Computed values

Formula & Theory & Formation energy [eV/atom] & experiment \\
\hline
2H-ZnS & GGA-PBEsol & -0.83 & ZnS (phase not stated): formation enthalpy -205.98 kJ/mol, or -1.0674 eV/atom (298.15 K) \\